An ordered alloy with F on 1 of 8 N sites in TiN in Fm-3m (neutral Ti8N7F cell of symmetry Fm-3m) was studied in DFT-r2SCAN (remark: good to about 1 Å³), where its volume difference from the pure host crystal per fluorine atom equals 4.2 Å^3.

Within DD-PBE0 on HSE06 geometries, a C–Sc defect pair (C_N–Sc_Al) in aluminum nitride (S = 1/2 center, net charge 0, symmetry ~C3v) is found to have a net spin magnetization summed over all Al sites of 0.04 electrons, a net spin magnetization summed over all C sites of 0.68 electrons, a net spin magnetization summed over all N sites of 0.15 electrons and a net spin magnetization summed over all Sc sites of 0.14 electrons.